Computed values

1. ScGeTe in P4/nmm, (100) surface, 9.6 Å film: AM05 WF 4.24 eV